First-principles data

- Ir5Sn7 (I4mm), Al substituting for Sn (site 2 of 3), 1 in 21: GGA-PBEsol ΔE_sub -0.42 eV
- Sc4CuTe (P2_1/m, #11), Se substitutional on Te (Se_Te), 1 out of 4: r²SCAN length of lattice vector a 5.713 Å, unit-cell edge length b 6.004 Å, c 8.003 Å, doped-site bond distance d_avg, averaged over the 9 nearest neighbours 2.981 Å, volume change per atom -1.842 %